MgMn2NbO6 (space group P1, no. 1) by HSE12 -> volume 10.9 Å³ per atom
SbAgSe2 (space group R-3m, no. 166) by rVV10 -> volume 24.9 Å³ per atom
ZnSnO3 (space group I4/mcm) by r2SCAN meta-GGA -> volume 11.8 Å³ per atom
Rh8AgAu (space group P2/m, no. 10) by r2SCAN+SOC -> volume 14.4 Å³ per atom